First-principles data

The (001) surface of CsSnTe2 [P4/nmm] was studied in r²SCAN+rVV10 (remark: perhaps lowered by a distortion), where its γ<sub>surf</sub> equals 0.16 J m-2. Within r2SCAN, Na2Ba3Bi2Zn2Zr2O7 [I4/mmm] is found to have a heat of formation of -2.38 eV/atom. Within r2SCAN, monoclinic Ba<sub>5</sub>Sn<sub>2</sub>O<sub>9</sub> [C2] is found to have a ρ<sub>calc</sub> of 6.47 g cm⁻³, a formation energy with respect to competing phases of 0 meV/atom and an atomisation energy per atom of 5.27 eV/atom. Within r2SCAN, trigonal Mn<sub>4</sub>CoGe<sub>3</sub> [P-31m] is found to have a ρ<sub>calc</sub> of 7.45 g cm⁻³, a formation energy with respect to competing phases of 23 meV/atom, an atomisation energy per atom of 3.84 eV/atom and an electronic density of states at the Fermi level N(E<sub>F</sub>) of 0.35 per eV per atom. Within r2SCAN, hexagonal Ni<sub>3</sub>In<sub>2</sub>Sn [P6/mmm] is found to have a heat of formation of -0.22 eV/atom. Within r²SCAN+rVV10, orthorhombic Cs<sub>3</sub>CaH<sub>5</sub> [Immm] is found to have an incompressibility of 15 GPa. Within HSE06, triclinic Li<sub>2</sub>Y<sub>14</sub>IrO<sub>14</sub>I<sub>7</sub>Br<sub>12</sub> [P-1] is found to have a calculated minimum direct band gap of 2.21 eV. tetragonal La<sub>2</sub>CoO<sub>4</sub> [I4/mmm] was studied in r2SCAN, where its elastic shear modulus equals 57 GPa and its E-modulus equals 149 GPa.